{"compound": "LuTaO₄", "space_group": "#88", "method": "HSE", "calculated min. direct gap [eV]": 6.21, "density [g/cm³]": 9.75, "energy relative to the most stable decomposition products [meV atom⁻¹]": 22, "measured": "LuTaO4 (phase not stated): density 9.75 g/cm³"}
{"compound": "VSb₂", "space_group": "#140", "method": "r²SCAN", "total magnetic moment per atom [Bohr magnetons per atom]": 0.0}
{"compound": "Pd₂CuSn", "space_group": "#59", "method": "the RPA on formation and cohesion (on PBEsol's orbitals)", "remark": "from white Sn", "formation energy from exact exchange plus RPA correlation (EXX+RPA) [eV per atom]": -0.48}
{"compound": "RbPdCrF6", "space_group": "Amm2", "system": "transition: Néel", "method": "PBE linear response, mean field", "mean-field Néel temperature T_N from linear-response theory [K]": 338}
{"compound": "BeV₄N₅", "space_group": "#160", "method": "r²SCAN", "volume per atom [Å3/atom]": 8}
{"compound": "Li₃SnP₂", "space_group": "#164", "method": "r²SCAN", "total magnetic moment per atom [Bohr magnetons per atom]": 0.0}
{"compound": "Ni₄AlSi", "space_group": "#11", "method": "r²SCAN", "total magnetic moment per atom [Bohr magnetons per atom]": 0.0}
{"compound": "UNBr", "space_group": "#129", "method": "HSE06+D3", "calculated min. direct gap [eV]": 1.09, "density [g/cm³]": 9.82}
{"compound": "YBiPoSe₂", "space_group": "#160", "method": "optB86b-vdW", "volume per atom [Å3/atom]": 30}
{"compound": "Fe₅Co₃", "space_group": "#229", "method": "r²SCAN", "E_f [eV per atom]": -0.2}
{"compound": "BaCuScSe₃", "space_group": "#11", "method": "HSEsol", "E_f [eV per atom]": -1.7}
{"compound": "KBC₅", "space_group": "#119", "method": "r²SCAN", "total magnetic moment per atom [Bohr magnetons per atom]": 0.0}
{"compound": "ThGeF₈", "space_group": "#8", "method": "PET-MAD, Reuss's bound at 300 K, on a structure that the potential relaxed and DFT didn't", "Reuss bulk modulus at 300 K from a machine-learning interatomic potential [GPa]": 36.3}
{"compound": "USi₂B₂", "space_group": "#139", "method": "r²SCAN", "E_f [eV per atom]": 0.1}
{"compound": "LaYCo₄", "space_group": "#160", "method": "r²SCAN", "max. atomic moment [Bohr magnetons]": 1.67, "volume magnetization μ0M [T]": 0.00, "Fermi-level spin polarization magnitude [%]": 0.0, "energy by which FM order is favored over the best competing order [meV per magnetic atom]": -12}
{"compound": "hexagonal CsMgCl₃", "method": "GGA-PBE", "density [g/cm³]": 2.90, "energy relative to the most stable decomposition products [meV atom⁻¹]": -30, "cohesive energy of the solid [eV per atom]": 3.31, "measured": "density 3.09 g/cm³ (hexagonal, CsNiCl3 type, single crystal, X-ray density)"}